Computed values

r²SCAN+rVV10 shifted to the HSE06 gap gives NaPbYBr6 (space group P-31c, no. 163) a static refractive index n(0) of 1.97, a clamped-ion dielectric permittivity ε(∞) of 3.88, a real part of the complex refractive index at 589 nm of 2.04, a double refraction at long wavelengths of 0.015, a birefringence value (Δn) at λ = 589 nm of 0.015 and a reciprocal dispersive power of 19.
r²SCAN+U shifted to the HSE06 gap predicts that BaMnSnF6 (space group P3) has a static refractive index n(0) of 1.67, a clamped-ion dielectric permittivity ε(∞) of 2.77, a real part of the complex refractive index at 589 nm of 1.69, a double refraction at long wavelengths of 0.046, a birefringence value (Δn) at λ = 589 nm of 0.053 and a reciprocal dispersive power of 39.
r²SCAN shifted to the HSE06 gap predicts that AgTaF6 (space group C2/m, no. 12) has a static refractive index n(0) of 1.53, a clamped-ion dielectric permittivity ε(∞) of 2.35, a real part of the complex refractive index at 589 nm of 1.55, a double refraction at long wavelengths of 0.018, a birefringence value (Δn) at λ = 589 nm of 0.019 and a reciprocal dispersive power of 53.
r²SCAN shifted to the HSE06 gap predicts that Ba2BeN2 (space group I4/mmm, no. 139) has a static refractive index n(0) of 2.34, a clamped-ion dielectric permittivity ε(∞) of 5.45, a real part of the complex refractive index at 589 nm of 2.81, a double refraction at long wavelengths of 0.253, a birefringence value (Δn) at λ = 589 nm of 0.734 and a photon energy at which the direct absorption coefficient reaches 1 μm⁻¹ of 2.03 eV.